Hf2Ti2S7Se (Cm, No. 8) by GLLB-SC -> m_h* (harmonic average over directions) 0.722 m_0
Hf3SiO8 (Cmmm, No. 65), Pmmm order by HSE (remark: doubtful: it includes the strain energy of another functional's geometry) -> total-energy difference E − E(ordered Immm) -6.202 meV/atom
Sn3MgO4 (Amm2), -0.8% biaxial strain in the (001) plane by LAK -> calculated lowest direct band-gap energy E_dir 2.607 eV
pyrite-type RuS2 by DFT-LDA -> bulk elastic modulus 204 GPa
SnTiSi2O8 (Cmmm) by GGA-PBE -> lowest zone-centre optic mode frequency (negative when imaginary) 137.7 cm⁻¹
CaPbHf2O6 (P4/mmm, No. 123) by DFT-LDA -> cell volume per atom 13 Å³ per atom
CdHgSeTe (R3m, No. 160) by GGA-PBE -> cell parameter a 4.553 angstrom, unit-cell parameter c 22.28 angstrom, crystallographic density D_x 6.471 g/cm^3, mean distance to the closest neighbouring atom 2.752 angstrom
TiCo6Pb3Si3 (P3m1, No. 156) by PET-OMat-S (machine-learned potential) (remark: without LO-TO splitting) -> highest optical phonon frequency at Γ 380 cm⁻¹